Calculated properties

Q: What does SCAN+rVV10 give for Mo1 Nb1 W1 (C2/m, no. 12) (16 GPa)?
A: The near-Fermi-level density of states (DOS, window half-width ≈ 0.2 eV) is 0.444 states/eV per atom.

Task: estimate the optB88-vdW result for C2 Hf3 N3 W2 (R3m, no. 160).
Answer: near-Fermi-level density of states (DOS, window half-width ≈ 0.2 eV) 0.417 states/eV per atom

Q: What does rSCAN give for Cu2 Ga1 Ti1 (Fm-3m, no. 225)?
A: The near-Fermi-level density of states (DOS, window half-width ≈ 0.2 eV) is 0.390 states/eV per atom and the ⟨v_F⟩ is 5.372 10⁵ m/s.

Task: estimate the PBEsol result for WMoPd4 (P4/mmm) (+4.5% shear strain between [001] and [110]).
Answer: near-Fermi-level density of states (DOS, window half-width ≈ 0.2 eV) 0.750 states/eV per atom, strain energy per atom 11.60 meV/atom and τ 5.692 GPa